First-principles data

compound, symmetry, system, method, remark, result
Ta2Pd, "P4/nmm, No. 129", -, r2SCAN+D3(BJ)-ATM, -, volume 17 Å³ per atom
Ga5PAs3Sb, Cm, "(010) surface, 4.0 Å film", hybrid DFT (HSE06), -, calculated smallest direct gap 2.328 eV
ordered PdTe1.5Se0.5, "P21, No. 4", "point defect Te(i) (q = 0), 24 atoms per supercell, pure elements as reference", r2SCAN+rVV10, doubtful, defect formation energy 2.5 eV
Cu2SiTe3, Cc, -, hybrid DFT (HSE06), -, energy of formation -0.2 eV per atom
Y6GeP2Se3, "P-1, No. 2", "point defect V(Se) (q = 0) (site 2 of 2), 36 atoms per supercell, pure elements as reference", BEEF-vdW, doubtful: it includes the strain energy of another functional's geometry, defect formation energy 4.2 eV
CrRh3 (11-20) surface, "P-6m2, No. 187", film 5.3 angstroms in thickness, DFT (r2SCAN), -, work function 4.6 eV
La2Ni3AlGe4, "P-4m2, No. 115", "point defect Ga(Ge) (site 1 of 3), doped with 25% gallium", DFT (r2SCAN), -, lattice constant a 4.148 Å; lattice constant c 10.29 Å; mean distance from the doped site to its 4 nearest neighbours 2.426 Å; change in volume per atom 0.123 %
CaLaCuTe3 (0 1 0) surface, "P21/m, No. 11", film 8.6 angstroms in thickness, DFT-PBEsol, -, calculated band gap 1.2 eV
BaMgAg, P4/nmm, "(100) surface, 7.0 Å film", r2SCAN+SOC, doubtful, density of states within about 0.2 eV of the Fermi level 0.818 states/eV per atom
NbPtSi, Pnma, "(001) surface, 7.4 Å film", hybrid DFT (HSE06), -, density of states within about 0.2 eV of the Fermi level 0.442 states/eV per atom
MgPb3S4 (11-20) surface, "R-3m, No. 166", film 10.1 angstroms in thickness, hybrid DFT (HSE06), -, ionization potential 4.8 eV
Ba2MgF6, "P-3m1, No. 164", "point defect O(i) (q = 0), 27 atoms per supercell, pure elements as reference", r2SCAN+D3(BJ)-ATM, -, defect formation energy 3.4 eV